First-principles data

Q: What does LAK on r2SCAN geometries give for a Zn atom (bonded to 4 O; to 5 O without the defect; 2.50 Å from the defect) at an O vacancy (charge +2; the missing O was bonded to 2 In and 2 Zn; nearest metals Zn at 2.1 Å, In at 2.4 Å, Zn at 2.5 Å, In at 2.7 Å and In at 3.2 Å) in amorphous InZnO_x (In/Zn = 2/1) (remark: such values missed their lab check; a learned potential made the glass)?
A: The C_Q(⁶⁷Zn) is -18.3 MHz.